Computed values

- 5-atom Sn cluster on α-cristobalite SiO2(101) with 4.9 F per 100 Å², most stable configuration found, no reaction with the surface: r2SCAN+rVV10 (remark: this method missed its lab check) binding energy per atom against isolated adatoms (positive if bound) 2.27 eV, energy to detach one atom as an isolated adatom 3.00 eV, binding energy per atom against free atoms (positive if bound) 2.57 eV, energy to split into adsorbed clusters of 3 and 2 atoms 3.98 eV
- 4-atom Mo cluster on CH3-terminated Si(111), with one CH3 per top-layer Si atom, most stable configuration found, no reaction with the surface: PBEsol (remark: the same calculation in r2SCAN+rVV10 missed its lab check; an atom lies within the surface; includes the cost of raising sunken adatoms to the surface; rests on an intact structure that is metastable against reacting with the surface) binding energy per atom against isolated adatoms (positive if bound) -0.15 eV, energy to detach one atom as an isolated adatom 1.24 eV
- Cu_6 on TiN(111) whose next N layer is fully replaced by O, most stable configuration found, no reaction with the surface: RPBE (remark: the same calculation in r2SCAN+rVV10 missed its lab check; an idealized termination) binding energy per atom against isolated adatoms (positive if bound) 0.90 eV, energy to detach one atom as an isolated adatom 1.60 eV, energy per atom relative to the bulk metal 1.06 eV, binding energy per atom against free atoms (positive if bound) 1.98 eV, energy to split into adsorbed clusters of 4 and 2 atoms 1.72 eV, energy to split into adsorbed clusters of 3 and 3 atoms 0.93 eV
- 2-atom Ag cluster on Ru(0001), with a full layer of H in fcc hollows, most stable configuration found, no reaction with the surface: RPBE (remark: the same calculation in r2SCAN+rVV10 missed its lab check) binding energy per atom against isolated adatoms (positive if bound) 0.06 eV, energy to detach one atom as an isolated adatom 0.13 eV, energy per atom relative to the bulk metal 0.84 eV, binding energy per atom against free atoms (positive if bound) 1.18 eV
- 5-atom W cluster on a free-standing MoS2 monolayer with 1/16 of the top-layer S atoms removed, most stable configuration found, no reaction with the surface: rev-vdW-DF2 (remark: the same calculation in r2SCAN+rVV10 missed its lab check; each separated part has a vacancy of its own; rests on an intact structure that is metastable against reacting with the surface) binding energy per atom against isolated adatoms (positive if bound) 0.97 eV, energy to detach one atom as an isolated adatom 1.88 eV, energy to split into adsorbed clusters of 3 and 2 atoms 2.70 eV
- Rh cluster of 6 atoms on θ-TaN(0001) with the next N layer fully replaced by NH, most stable configuration found, no reaction with the surface: PBEsol (remark: the same calculation in r2SCAN+rVV10 missed its lab check; rests on an intact structure that is metastable against reacting with the surface; an idealized termination) binding energy per atom against isolated adatoms (positive if bound) 1.50 eV, energy to detach one atom as an isolated adatom 2.20 eV, energy per atom relative to the bulk metal 2.51 eV, binding energy per atom against free atoms (positive if bound) 4.16 eV, energy to split into adsorbed clusters of 4 and 2 atoms 3.98 eV, energy to split into adsorbed clusters of 3 and 3 atoms 4.19 eV
- Ir_2 supported on β-Si3N4 (10-10) with 4.5 NH2 per nm² and 4.5 NH per nm², most stable configuration found, no reaction with the surface: r2SCAN+rVV10 (remark: this method missed its lab check; an atom lies within the surface; a lower flat form between the capping groups may have been missed; rests on an intact structure that is metastable against reacting with the surface) binding energy per atom against isolated adatoms (positive if bound) 0.97 eV, energy to detach one atom as an isolated adatom 1.95 eV
- a 4-atom Ir cluster on W(110), lowest form found, unreacted with the surface: PBEsol (remark: the same calculation in r2SCAN+rVV10 missed its lab check) binding energy per atom against isolated adatoms (positive if bound) 0.23 eV, energy to detach one atom as an isolated adatom 0.45 eV, energy per atom relative to the bulk metal -0.28 eV, binding energy per atom against free atoms (positive if bound) 8.65 eV, energy to split into adsorbed clusters of 2 and 2 atoms 0.77 eV
- cluster of 6 Cu atoms on the bare (0001) surface of α-Al2O3, most stable configuration found, no reaction with the surface: HSE06+D3(BJ)//r2SCAN+rVV10 (remark: the same calculation in r2SCAN+rVV10 missed its lab check; the flat form isn't level) binding energy per atom against isolated adatoms (positive if bound) 1.41 eV, binding energy per atom against free atoms (positive if bound) 2.48 eV, energy to split into adsorbed clusters of 4 and 2 atoms 1.51 eV